HBr/ε-TaN(10-11) (N-terminated surface)
functional: rev-vdW-DF2
shortest Br–Ta bond length between adsorbate and surface: 2.67 Å
Br–H bond length in the adsorbate: 1.52 Å